Calculated properties

gas-phase silylation Si(CH3)3(N(CH3)2) + Si2H6 → CH3Si(CH3)2SiH3 + SiH3N(CH3)2 by ωB97X-D3(BJ) -> entropy change from separated reactants to the transition state on the singlet potential energy surface at 298 K and 1 bar -205.3 J/(mol K), ΔZPE‡ (singlet, relative to separated reactants) 14.0 kJ/mol
gas-phase silylation reaction SiH2I2 + SiH4 → SiH3SiH2I + HI by ωB97X-D3(BJ) -> entropy change from separated reactants to the transition state on the singlet potential energy surface at 298 K and 1 bar -131.7 J/(mol K), ΔZPE‡ (singlet, relative to separated reactants) 0.2 kJ/mol
exchange reaction NiCl2(g) + Si2H6(g) → NiHCl(g) + SiH3SiH2Cl(g) by ωB97X-D3(BJ) -> transition-state entropy relative to the separated reactants at 298 K and 1 bar for the triplet pathway -153.8 J/(mol K), ZPE correction to ΔH‡ (triplet surface, relative to separated reactants) 8.6 kJ/mol
the gas-phase abstraction Ru(EtCp)(dmpd) + CH3 → Ru(cyclo[C(CHCH3)CHCHCHCH])(dmpd) + CH4, dmpd: 2,4-dimethylpentadienyl by ωB97X-D3(BJ) -> entropy of activation at 298 K and 1 bar (doublet pathway, from separated reactants) -143.0 J/(mol K), zero-point energy correction to the activation enthalpy from separated reactants (doublet pathway) -3.2 kJ/mol
gas-phase abstraction Ni(acac)2 + Cl → Ni(CH3C(O)CHC(CH2)O)(acac) + HCl, acac: acetylacetonate by ωB97X-D3(BJ) (remark: a ground state's spin is unsure) -> activation entropy at 298 K and 1 bar (from separated reactants, quartet path) -120.3 J/(mol K), zero-point contribution to the activation enthalpy (from separated reactants, quartet path) -18.0 kJ/mol
gas-phase silylation reaction RhCl(CO)2 + Si2H6 → Rh(SiH3)(CO)2 + SiH3Cl by ωB97X-D3(BJ) -> entropy change from separated reactants to the transition state on the singlet potential energy surface at 298 K and 1 bar -162.9 J/(mol K), ΔZPE‡ (singlet, relative to separated reactants) 4.3 kJ/mol
gas-phase reaction RhCl(PF3)2 + HCOOH → Rh(HCOO)(PF3)2 + HCl by ωB97X-D3(BJ) -> entropy change from separated reactants to the transition state on the singlet potential energy surface at 298 K and 1 bar -185.5 J/(mol K), ΔZPE‡ (singlet, relative to separated reactants) -8.9 kJ/mol
formation of MoO(SiH3O)(SiH3)F2 from MoO2F2 and Si2H6 via gas-phase addition by ωB97X-D3(BJ) -> entropy change from separated reactants to the transition state on the singlet potential energy surface at 298 K and 1 bar -169.1 J/(mol K), ΔZPE‡ (singlet, relative to separated reactants) 8.9 kJ/mol